HSE06 on r2SCAN geometries gives an O atom (bonded to 2 Ga and 1 Zn at 1.79 to 2.07 Å) in InGaZnO<sub>4</sub> (amorphous, low density, 5.53 g/cm³) (quenched structure 5, no defects) (remark: such values missed their lab check; a learned potential made the glass) a quadrupole coupling C_Q of ¹⁷O of 5.44 MHz.